DFT results

Crystal & System & Theory & Remark & Hirshfeld charge on the Ir in the product [e] \\
\hline
the gas-phase oxidative addition IrCl3 + CH3CH2I → Ir(C2H5)Cl3I & - & ωB97X-D3(BJ) & the path may end in a higher isomer of the product & 0.28 \\
the gas-phase oxidative addition Ir(hfac)(CO) + HCl → IrH(hfac)Cl(CO) & hfac: hexafluoroacetylacetonate & ωB97X-D3(BJ) & - & 0.29 \\